Computed values

Formula, Space group, System, Method, Result
NbBSe, R-3m, -, HSE06+D3(BJ), lowest optical phonon at the zone centre (negative if imaginary) 111.6 cm⁻¹
K1 Sb1 Sr1, "P6_3/mmc, No. 194", -, r²SCAN, lowest optical phonon at the zone centre (negative if imaginary) 71.62 cm⁻¹; mean lattice thermal conductivity at 300 K 1.589 W/(m K); lattice thermal conductivity across the c axis at 300 K 1.594 W/(m K); lattice thermal conductivity along the c axis at 300 K 1.577 W/(m K); mean lattice thermal conductivity at 300 K with a single isotope of each element 1.596 W/(m K)
Au1 Ni5 Sn6, "R-3, No. 148", -2.25% (0001) biaxial strain, GGA-PBEsol, lowest optical phonon at the zone centre (negative if imaginary) 64.38 cm⁻¹
LiTaIrAl, F-43m, -, PET-MAD-S 1.6 (machine-learned potential), lowest optical phonon at the zone centre (negative if imaginary) 170.9 cm⁻¹
LiGaSe2, I-42d, -, DFT-LDA, lowest optical phonon at the zone centre (negative if imaginary) 65.35 cm⁻¹
Ag3Pd, Pm-3m, -, vdW-DF3-opt1, lowest optical phonon at the zone centre (negative if imaginary) 121.7 cm⁻¹
magnesium metastannate, "P2_1/m, No. 11", -, HSE06+D3(BJ), lowest optical phonon at the zone centre (negative if imaginary) 88.29 cm⁻¹
O6 Pd1 Pt2 Sr1, "Cmmm, No. 65", +1.5% (100) biaxial strain, HSE, lowest optical phonon at the zone centre (negative if imaginary) 112.6 cm⁻¹
Li2 O4 Sb1 Tl1, "I-42m, No. 121", in the unit cell of Li2TlAsO4, GGA-PBEsol, lowest optical phonon at the zone centre (negative if imaginary) 70.44 cm⁻¹; mean electronic relative permittivity 5.466; long-wavelength refractive index (mean over directions) 2.338; birefringence (extraordinary less ordinary index) -0.028
Br1 Lu3 O4, "P4/mmm, No. 123", -, GGA-PBEsol, lowest optical phonon at the zone centre (negative if imaginary) -47.31 cm⁻¹; mean electronic relative permittivity 4.672; long-wavelength refractive index (mean over directions) 2.162; birefringence (extraordinary less ordinary index) -0.200
Al1 Ga1 In1 Sb3, "C222_1, No. 20", -, PET-OMAD-S+D3(BJ) (machine-learned potential), lowest optical phonon at the zone centre (negative if imaginary) 35.87 cm⁻¹; mean lattice thermal conductivity at 300 K 8.212 W/(m K); mean lattice thermal conductivity at 300 K with a single isotope of each element 8.249 W/(m K)
Ga1 I2 In1 Se2, "Cm, No. 8", "+1.5% (010) biaxial strain, out-of-plane dimension fixed", r2SCAN+D3(BJ), lowest optical phonon at the zone centre (negative if imaginary) 25.86 cm⁻¹
Hf2 N1 Zr1, "Cmmm, No. 65", -, HISS, lowest optical phonon at the zone centre (negative if imaginary) 115.0 cm⁻¹
δ′-niobium nitride, "P6_3/mmc, No. 194", +1% (11-20) biaxial strain, HSE, lowest optical phonon at the zone centre (negative if imaginary) 174.3 cm⁻¹
La1 O6 Pb2 Ta1, "R-3, No. 148", -, HSE, lowest optical phonon at the zone centre (negative if imaginary) 32.51 cm⁻¹
Ge1 Sb2 Sn1 Te5, "R3m, No. 160", -, r2SCAN+rVV10, lowest optical phonon at the zone centre (negative if imaginary) 25.90 cm⁻¹